Calculated properties

Calculations on the (100) surface of VPd7 (I4/mmm) (9.7 Å film) with DFT-r2SCAN (remark: doubtful) yield an electronic density of states near the Fermi level (within about 0.2 eV) of 0.891 states/eV per atom, a spin polarization around the Fermi energy of 9.33 % and a maximum spin magnetic moment on a single atom of 1.903 μ_B.

Calculations on Sr2GeAs2 (P21/c) with DFT-PBEsol yield a ΔEf of -0.88 eV atom⁻¹.

Calculations on the (010) facet of titanium manganese antimonide (TiMnSb) (Pnma) (slab thickness = 7.6 Å) with DFT-r2SCAN (remark: doubtful) yield an avg. NN distance rNN of 2.693 angstrom, a slab thickness between the outermost nuclei of 6.499 angstrom and a shortest interatomic contact of 2.627 angstrom.

With DFT-PBEsol, we obtain for α-cristobalite GeO2 (P41212) a directional harmonic mean hole mass ⟨1/mh*⟩⁻¹ of 2.726 m_e.

Calculations on Sn4BiAsP (P21/m) with BEEF-vdW (remark: doubtful: it includes the strain energy of another functional's geometry) yield an alloy formation enthalpy from the R-3m parent compounds Sn4BiP2 and Sn4BiAs2 of 1.714 meV/atom.

With DFT-HSE06, we obtain for sodium lead sulfide (Na2Pb2S3) (C2/m) a theoretical band gap Eg of 1.94 eV.

Calculations on intermetallic ScAg3Zn8 (P3m1) with DFT-r2SCAN (remark: doubtful) yield an alloy formation enthalpy from the P63/mmc parent compounds ScZn2 and AgZn2 of -13.96 meV/atom.

Calculations on the (100) surface of Rb4OBr2 (I4/mmm) (10.8 Å film) with DFT-PBEsol yield an E_vac − E_VBM of 2.38 eV.

Calculations on sodium silver gold carbide (Na3Ag2AuC6) (C2/m) with HSEsol yield an electron effective mass of 0.33 m_e.

With PET-OMAD-S (machine-learned potential), we obtain for the neutral point defect Hf_{Ti} in hafnium titanium carbide (Hf2TiC3) (P-3m1) (48-atom supercell, referenced to the pure elements) a formation energy E_f of -0.20 eV.

With r²SCAN+SOC, we obtain for Mg2Sr2SiGe (P4mm) an electronic density of states near the Fermi level (within about 0.4 eV) of 0.081 states/eV per atom.

With DFT-HSE06, we obtain for intermetallic Zr4Ru (P-1) an average volume per atom of 20.7 Å3/atom.